Simulation summary

Crystal	Symmetry	Theory	Result
Ba2Au3Sn4Bi	P-4m2	DFT (r2SCAN)	nearest neighbours (Au–Sn) 2.71 Å; nearest neighbours (Sn–Bi) 2.97 Å; nearest neighbours (Ba–Sn) 3.71 Å
TaPt<sub>3</sub>Al<sub>2</sub>	P4/mmm	DFT (r2SCAN)	nearest neighbours (Pt–Al) 2.65 Å; nearest neighbours (Ta–Ta) 2.84 Å
Ra<sub>4</sub>AsI<sub>5</sub>	Immm	r2SCAN+rVV10	nearest neighbours (Ra–As) 3.40 Å; nearest neighbours (Ra–I) 3.50 Å
ordered Rb<sub>2.5</sub>K<sub>0.5</sub>Bi	P-6m2	r2SCAN+rVV10	nearest neighbours (K–Bi) 3.65 Å; nearest neighbours (Rb–Bi) 3.65 Å; nearest neighbours (Rb–Rb) 3.78 Å
LaMg2GaSi	I4mm	DFT (r2SCAN)	nearest neighbours (Ga–Si) 2.44 Å; nearest neighbours (Mg–Ga) 2.74 Å; nearest neighbours (La–Si) 3.31 Å
Sc<sub>5</sub>NbGa<sub>6</sub>	C2/m	DFT (r2SCAN)	nearest neighbours (Nb–Ga) 2.84 Å; nearest neighbours (Sc–Ga) 2.87 Å
BaMgAg<sub>2</sub>Au<sub>4</sub>	R-3m	DFT (r2SCAN)	nearest neighbours (Mg–Au) 2.68 Å; nearest neighbours (Ag–Au) 2.80 Å; nearest neighbours (Ba–Au) 3.36 Å
Pt<sub>3</sub>In	I4/mmm	DFT (r2SCAN)	nearest neighbours (Pt–In) 2.82 Å; nearest neighbours (Pt–Pt) 2.82 Å
LaRhCuZn	R3m	DFT (r2SCAN)	nearest neighbours (Rh–Zn) 2.52 Å; nearest neighbours (Cu–Zn) 2.54 Å; nearest neighbours (La–Cu) 2.90 Å
Cs<sub>3</sub>LaU<sub>2</sub>O<sub>9</sub>	P-3m1	DFT (r2SCAN)	nearest neighbours (U–O) 2.04 Å; nearest neighbours (La–O) 2.46 Å; nearest neighbours (Cs–O) 3.12 Å
Fe<sub>2</sub>CoAl<sub>2</sub>B<sub>2</sub>	Cmmm	DFT (r2SCAN)	nearest neighbours (B–B) 1.76 Å; nearest neighbours (Fe–B) 2.12 Å; nearest neighbours (Al–B) 2.31 Å; nearest neighbours (Co–Al) 2.46 Å
Nb<sub>3</sub>VMo<sub>4</sub>	Pmmm	DFT (r2SCAN)	nearest neighbours (V–Mo) 2.69 Å; nearest neighbours (Nb–Mo) 2.71 Å
copper(II) hexafluorotitanate	P-1	DFT (r2SCAN)	nearest neighbours (Ti–F) 1.83 Å; nearest neighbours (Cu–F) 1.92 Å
La(CN2)F	P21/m	DFT (r2SCAN)	nearest neighbours (C–N) 1.23 Å; nearest neighbours (La–F) 2.42 Å
Mg2NiCu3	R-3m	DFT (r2SCAN)	nearest neighbours (Cu–Cu) 2.43 Å; nearest neighbours (Ni–Cu) 2.46 Å; nearest neighbours (Mg–Ni) 2.84 Å
La<sub>6</sub>AuIn<sub>2</sub>	P-62m	DFT (r2SCAN)	nearest neighbours (La–Au) 3.08 Å; nearest neighbours (La–In) 3.45 Å